Calculated properties

* (001)-oriented NbO₄V surface in I4₁/a, 12.6 Å slab: HSE magnetic moment per atom 0.33 μB per atom
* NiPt₄ in I4/m: GGA-PBEsol magnetic moment per atom 0.21 μB per atom
* (010)-oriented O₆Ta₂V surface in C2/m, 7.4 Å slab: r²SCAN+rVV10 magnetic moment per atom 0.33 μB per atom
* CoRh₄ in C2/m: optB88-vdW magnetic moment per atom 0.35 μB per atom